Simulation summary

With HISS, we obtain for SrPbPBr in Pmm2 a calculated smallest direct gap of 1.886 eV and a median energy of optical transitions of 4.655 eV.

Calculations on ScInSe2 in R-3m with HSE06 yield a heat of formation of -1.3 eV per atom.

With PBEsol, we obtain for copper cadmium germanium selenide in P1 a heat of formation of -0.3 eV per atom.

Calculations on ordered In0.5Ga0.25Al0.25P in R3m (-1.6% (0001) biaxial strain) with r2SCAN yield a directional harmonic mean hole mass ⟨1/mh*⟩⁻¹ of 0.269 m_0, a strain energy of 6.481 meV per atom and a direction-averaged in-plane stress σip (positive for tension) of -2.817 GPa.